We ran BEEF-vdW on Ni2AuCu (100) [No. 119] (7.3 Å thick layer) and found that its work function is 5.06 eV.

When BaPt (11-20) [No. 194] (10.0 Å thick layer) is calculated with SCAN+rVV10, the work function is 2.38 eV.

When the (001) surface of Ti5Ru6Al [Immm] (6.4 Å film) is calculated with r²SCAN+SOC, the work function is 4.78 eV.

We ran DFT (LDA) on L10 CoNi (110) [No. 123] (3.4 Å thick layer) and found that its work function is 5.20 eV.

We ran hybrid DFT (HSE06) on WCo5 (10-10) [No. 189] (3.8 Å thick layer) (remark: doubtful: the run may have ended in a false, metastable or unconverged electronic or spin state) and found that its work function is 4.32 eV.

We ran DFT (LDA) on AlNbCN (11-20) [No. 156] (9.7 Å thick layer) and found that its work function is 3.83 eV.

When the (100) surface of LaPt [Cmcm] (7.9 Å film) is calculated with DFT-PBEsol, the work function is 3.05 eV.

When MnFe3Co (010) [No. 44] (3.5 Å thick layer) is calculated with HSEsol, the work function is 4.45 eV.

When a film with its surfaces parallel to the (100) planes of Ca2Ni2Ge (film thickness ~9 Å, plane indexed on the ordered lattice, Sr replacing the outermost Ca atoms) is calculated with vdW-DF-cx, the work function is 1.09 eV.

When Y2Pt4InGa (10-10) [No. 164] (11.5 Å thick layer) is calculated with hybrid DFT (HSE06), the work function is 3.69 eV.

When the (100) surface of FeCoPt2 [I4/mmm] (3.8 Å film) is calculated with DFT (r2SCAN), the work function is 5.02 eV.

When the (101) surface of Ag9Cu [P4/mmm] (8.5 Å film) is calculated with DFT-PBEsol, the work function is 4.33 eV.

We ran vdW-DF2 on Ni6Cu5Al (001) [No. 71] (10.7 Å thick layer) and found that its work function is 5.17 eV.

When Ba2NiZn (11-20) [No. 160] (8.7 Å thick layer) is calculated with r²SCAN+rVV10, the work function is 2.53 eV.

We ran r²SCAN+D3(BJ) on TaWN2 (110) [No. 36] (12.2 Å thick layer) and found that its work function is 3.87 eV.

When CaMgLaAg (110) [No. 99] (8.0 Å thick layer) is calculated with r²SCAN+SOC, the work function is 3.04 eV.

We ran DFT (r2SCAN) on Nb8Fe (001) [No. 69] (6.8 Å thick layer) (remark: doubtful) and found that its work function is 4.69 eV.

We ran DFT-PBEsol on a (110) film of CaPdBi (about 7 Å thick, with Sr for the outermost Ca) and found that its work function is 3.26 eV.

When a film with its surfaces parallel to the (110) planes of MnBiO4 (approximately 8 Å thick, indexed in the unit cell of the ordered structure) is calculated with DFT-PBEsol, the work function is 5.60 eV.

When CaAuAs (11-20) [No. 187] (15.2 Å thick layer) is calculated with rev-vdW-DF2, the work function is 4.06 eV.

We ran hybrid DFT (HSE06) on cubic dimagnesium silicide (311) (5.7 Å thick layer) and found that its work function is 4.37 eV.

When Cd on the In site (Cd_In) in a sheet of InSbGeTe4 (on 1 of 4 sublattice sites) is calculated with hybrid DFT (HSE06) (remark: doubtful), the work function is 5.16 eV.

When Ru3CuAl8 (010) [No. 71] (4.2 Å thick layer) is calculated with r²SCAN+SOC, the work function is 3.70 eV.

We ran DFT (r2SCAN) on a film with its surfaces parallel to the (10-11) planes of Mg2LaAs2 (film thickness ~10 Å, plane indexed on the ordered lattice, Sb replacing the outermost As atoms) and found that its work function is 4.65 eV.

We ran v2-sregTM on the (110) surface of TaIrSi [Pnma] (4.9 Å film) and found that its work function is 4.64 eV.

We ran DFT (r2SCAN) on the (11-20) surface of Sc2TeS [R3m] (5.6 Å film) and found that its work function is 3.51 eV.

We ran hybrid DFT (HSE06) on AuAg2In (100) [No. 139] (4.1 Å thick layer) (remark: doubtful) and found that its work function is 4.16 eV.

When the (11-20) surface of BaLa2Co [R3m] (4.1 Å film) is calculated with DFT-PBEsol, the work function is 2.68 eV.

We ran DFT (r2SCAN) on Hf3NbCN2 (010) [No. 44] (6.8 Å thick layer) and found that its work function is 2.98 eV.

We ran DFT (LDA) on a film with its surfaces parallel to the (11-20) planes of Ca2AgAuAs2 (~9 Å thick, outermost Ag replaced by Hg) (remark: doubtful) and found that its work function is 4.16 eV.

When a film with its surfaces parallel to the (110) planes of ZrNi2Ga (≈8-Å-thick layer) is calculated with HSE03, the work function is 3.80 eV.

When NbW2Mo4 (110) [No. 69] (5.1 Å thick layer) is calculated with DFT (LDA), the work function is 4.01 eV.